Computed values

At the r2SCAN meta-GGA level, the (311) Os₂FeSb surface (Fm-3m, No. 225) shows a surface energy σ of 1.00 J/m². According to r2SCAN+rVV10, the (010) SnGeP₄N₈ surface (Pc, No. 7) has a surface energy σ of 1.35 J/m². According to r2SCAN meta-GGA, the (101) ScHf₅Pd₁₆Si₇ surface (Pmm2, No. 25) has a surface energy σ of 1.83 J/m². At the r2SCAN meta-GGA level, the (102) surface of Cu3PSe4 (I-42m) shows a surface energy σ of 0.34 J/m².